Calculated properties

an O vacancy with added OH near the interface of SiO2 on Si0.75Ge0.25(001) strained to Si, 0.3 Å into the Si0.75Ge0.25 from interface 1; r2SCAN meta-GGA (remark: one site in one model; shallow levels aren't counted; a lower structure may be missing); stable charge across the gap of Si0.75Ge0.25 1 e